Pt₃Ba (R3̄m), (112̄0) facet, d_slab = 4.5 Å by HSE06 (remark: doubtful: it includes the strain energy of another functional's geometry) → surface energy 1.33 J/m2
Co2PtPd (P4/nmm), (100) surface, 5.3 Å film by GAM → magnetic moment 1.18 μB/atom
CoTi₄Zr (P4/mmm) by HSEsol → density of states within about 0.2 eV of the Fermi level 0.694 states/eV per atom, spin polarisation near the Fermi level -2.03 %, largest spin moment on one atom 1.559 μB
HgK₂Cs₂Sb₂ (R3̄m), (112̄0) facet, d_slab = 9.1 Å by HISS → ionization potential 3.16 eV